With HSE06 on r2SCAN geometries, we obtain for an O atom (bonded to 3 In and 1 Zn; 2.66 Å from the defect) at interstitial H (charge -1; as H on metal; nearest metals Zn at 1.7 Å, In at 1.9 Å, Zn at 2.6 Å, Zn at 3.4 Å and Ga at 3.4 Å) in amorphous InGaZnO4 (remark: such values missed their lab check; a learned potential made the glass; usually not the lowest form at this charge) a quadrupole coupling C_Q of ¹⁷O of -1.89 MHz.
Calculations on the reaction Be (adatom) + In (top layer) → Be (top layer) + In (adatom) (an adatom's exchange into the top layer) on clean InP(110) (1.47 nm² cell) with transition-state theory on ωB97M-V//r2SCAN+rVV10 (remark: not checked against measurements) yield a log10 of the rate constant of crossing the barrier in s⁻¹ (400 °C) of 8.5, a log10 of the rate constant of crossing the barrier in s⁻¹ (550 °C) of 9.3 and a log10 of the rate constant of crossing the barrier in s⁻¹ (700 °C) of 9.8.
With HISS, we obtain for interstitial H in zinc-blende InP (F-43m) (net spin 1 μB at charge 0 and 0 μB at charge -1, in a metastable form at charge 0) (remark: one charge is never the lowest (negative U); from an extrapolated curve; such barriers missed their lab check, and real ones can be far lower) a classical capture barrier from the configuration-coordinate curves (hole capture at charge -1) of 0.03 eV.
Calculations on the Si adatom on Si-terminated MnP-type NiSi(101) (top atoms shifted to the lowest form found in the cut's own cell) with r²SCAN (remark: not checked against measurements; a lower path may exist; this form of the face wouldn't be stable in equilibrium) yield a Vineyard attempt frequency (across [010]) of 1.5 THz and a magnitude of the saddle's imaginary frequency (across [010]) of 2.1 THz.
Calculations on a Si dangling bond (backed by three Si) near the interface of HfO2/SiO2 on Si(001) (0.4 Å into the Si from interface 1, the upper (001) face of Si against SiO2, total charge +1, reaction: Si-H + H in a bond of the channel → bare Si + H2) with HSE (remark: one path at one site in one model; this method missed its lab check) yield a forward barrier of 0.86 eV, a reverse barrier of 0.46 eV and a reaction energy (final less initial state) of 0.40 eV.
With GGA-PBEsol, we obtain for O vacancy (V_O) in an MIM stack of amorphous Al2O3 with Ru(0001) electrodes (N = 10.5×10¹³ cm⁻², 2.1 Å from the electrode's outermost plane at interface 1, site with 2 Al and 1 Ru bonds) (remark: one site in one model; only its sign was checked against measurements) a shift of the electron barrier (positive if the effective work function rises) of -0.46 eV.
With ωB97M-V//r2SCAN+rVV10, we obtain for Mo(CO)6 adsorbed on a full inhibitor layer of (dimethylamino)trimethylsilane (bound by SiMe3(NMe2) + H* → SiC3H9* + C2H7N; 2.8 per nm²) on amorphous SiO2 with 4.1 OH per nm² (1.45 nm² cell) (remark: not checked against measurements; one patch of a glass that a learned potential made; the slab has a lower form) a molecular adsorption energy (negative if bound) of -0.60 eV.
With LAK on r2SCAN geometries, we obtain for an O atom (bonded to 2 In and 2 Zn; 3.13 Å from the defect) at an O vacancy holding two H (charge 0; as two H on metals; the missing O was bonded to 2 In and 2 Zn; nearest metals Zn at 2.0 Å, In at 2.1 Å, In at 2.2 Å, Zn at 2.5 Å and Zn at 3.4 Å) in a-In–Ga–Zn–O with cation ratio In:Ga:Zn = 2:1:1 (remark: such values missed their lab check; a learned potential made the glass; the sign means little, as η is near 1) a quadrupole coupling C_Q of ¹⁷O of -1.96 MHz.
With PBE0-D3(BJ)//ωB97X-D3(BJ), we obtain for the TiCl(NH2)2⁺ + NH2 + 2e⁻ channel in electron ionization of gas-phase TiCl(NH2)3 (remark: not checked against measurements) a thermochemical threshold energy at 0 K of 10.68 eV.
With HSE, we obtain for TiCu2P (I41/amd) (r2SCAN structure) a product ρλ of resistivity and mean free path (constant mean free path, along a) of 15.0 ×10⁻¹⁶ Ω m², a product ρλ of resistivity and mean free path (constant mean free path, along c) of 27.5 ×10⁻¹⁶ Ω m² and a product ρλ of resistivity and mean free path (constant mean free path, from the conductivity's mean over directions) of 17.7 ×10⁻¹⁶ Ω m².
Calculations on a near-interface V_As at the cation-terminated In0.5Ga0.5As(001)/Al2O3 interface (in In0.5Ga0.5As, 1.9 Å from Al2O3/In0.5Ga0.5As interface 2, lower cation-terminated In0.5Ga0.5As(001) face, site coordinated by 2 Ga and 2 In) with HSE (remark: one site in one model) yield a net spin moment (charge state -2) of 1 μB, a shortest distance across the vacancy, Ga-In (charge state -2) of 2.69 Å and a largest Hirshfeld spin of one atom, on Ga (charge state -2) of 0.18 μB.
With r²SCAN, we obtain for an In atom (bonded to 4 O; to 5 O without the defect; 2.43 Å from the defect) at an O vacancy (charge +2; the missing O was bonded to 2 In, 1 Ga and 1 Zn; nearest metals Ga at 2.1 Å, In at 2.4 Å, In at 2.5 Å, Zn at 2.7 Å and In at 3.0 Å) in a-In–Ga–Zn–O with cation ratio In:Ga:Zn = 4:2:3 (remark: such values missed their lab check, which had only other elements; a learned potential made the glass) a quadrupole coupling C_Q of ¹¹⁵In of -173 MHz and a field-gradient asymmetry η of 0.80.
Calculations on CH2/fluorinated m-HfO2(-111) (18.3 F nm⁻²) (non-dissociative adsorption, θ = 0.76 nm⁻²) with r2SCAN+rVV10 (remark: not checked against measurements; the surface is metastable, as it has a lower form; a bond of the surface opens) yield an adsorption energy (negative if bound) of -1.98 eV.
Calculations on gaseous 4-FC6H4NH2 (name: 4-fluoroaniline) with r2SCAN-D4//ωB97X-D3(BJ) (remark: this method's mean absolute error is over its lab check's limit) yield a vertical ionization energy of 7.79 eV.
Calculations on the gas-phase ion-pair formation e⁻ + IrCp(OH2) → IrCp⁻ + H2O⁺ + e⁻ with r2SCAN-D4//ωB97X-D3(BJ) (remark: not checked against measurements; a ground state's spin is unsure) yield a thermochemical threshold energy at 0 K of 12.09 eV.
With r2SCAN+rVV10, we obtain for monoclinic (P21/c) ZrO2 with In on 6.25% of the cation sites and Nb on 6.25% of the cation sites (stress-free, one quasi-random Zr28In2Nb2O64 cell) (remark: not checked against measurements) a mean optical permittivity of 4.96.
With r2SCAN+rVV10, we obtain for the reaction O-H* + O-WCl4* → (O)2WCl3* + HCl (later ligand exchange; following O-H* + WCl5 → O-WCl4* + HCl; the grafted W is bonded to one O of the surface) on hydroxylated (0001) surface of α-Al2O3 with a bridging OH density of 15.3 nm⁻² (lateral cell area of 1.37 nm²) a zero-point correction to the activation barrier of -0.15 eV and a zero-point correction to the reaction energy (to the separated products) of -0.17 eV.
Calculations on the elementary step *HI + *O → *OH + *I on the Ni-terminated (100) surface of δ-phase Ni2Si (b < a < c setting) with RPBE//rev-vdW-DF2 (remark: not checked against measurements) yield a reaction energy (each species adsorbed separately) of -1.49 eV.
Calculations on methoxo(methyl)bis(methylcyclopentadienyl)hafnium adsorbed on a full inhibitor layer of acetylacetone (enol) (bound by Hacac → C5H7O2* + ½ H2; 2.7 per nm²), less one molecule per cell, on Cu (111), bare (slab cell with a surface area of 1.48 nm²) with transition-state theory on optB88-vdW//r2SCAN+rVV10 (remark: not checked against measurements; with estimated vibrations) yield a Arrhenius activation energy of molecular desorption (250 °C) of 1.22 eV, a log10 of the rate constant of molecular desorption in s⁻¹ (150 °C) of 4.2, a log10 of the rate constant of molecular desorption in s⁻¹ (250 °C) of 7.0 and a log10 of the rate constant of molecular desorption in s⁻¹ (350 °C) of 8.8.
With PBE0-D3(BJ)//ωB97X-D3(BJ), we obtain for gaseous SiH(OMe) (name: hydrido(methoxo)silicon) (remark: not checked against measurements) a vertical ionization energy of 8.85 eV, an adiabatic ionization energy of 8.29 eV, a vertical electron affinity of 0.32 eV, an adiabatic electron affinity of 0.51 eV and an anion vertical detachment energy of 0.65 eV.
With r2SCAN+rVV10, we obtain for perovskite-type SrTiO3 in which calcium replaces 7 of the strontium atoms in 8 formula units (one special quasirandom structure, stress-free) (remark: not checked against measurements) an energy relative to 0.125 perovskite SrTiO3 + 0.875 perovskite CaTiO3 of 34.1 meV per formula unit.
With r2SCAN on r2SCAN+rVV10 geometries, we obtain for a surface Ru atom (bonded to H, 6 Al and 4 Ru, and to 2 C of the adsorbate; 0.2 Å above the adsorbate-free surface's top heavy atom) beside reacted ZnEt2 (split into C2H5Zn (on Ru) and C2H5 (on Ru)) on pristine RuAl(110) (θ = 1.00 nm⁻²) (remark: other products may be lower) a Bader charge of Ru (ground state) of -1.33 e and a Bader charge of Ru (with the core hole, counting its charge) of -1.23 e.
Calculations on the CH3NC(CH3)NCH2_ads → CH3NC(CH3)NCH_ads + H_ads step on the Ru/Si-terminated surface of CsCl-type RuSi(110) with r2SCAN+rVV10//rev-vdW-DF2 (remark: the same calculation in rev-vdW-DF2 missed its lab check) yield an activation barrier from the adsorbed reactant of 0.68 eV and an energy of the transition state relative to the gas-phase reactant of -1.79 eV.
With ωB97X-D3(BJ), we obtain for gaseous ZnMe(O2CH)⁺ (doublet, cation of: (formato)(methyl)zinc) a Hirshfeld charge on the Zn atom of 0.81 e, a Hirshfeld charge on the methyl ligand of 0.34 e, a Hirshfeld charge on the formato ligand of -0.15 e, a Hirshfeld spin population on the Zn atom of 0.20, a Hirshfeld spin population on the methyl ligand of 0.72 and a Hirshfeld spin population on the formato ligand of 0.08.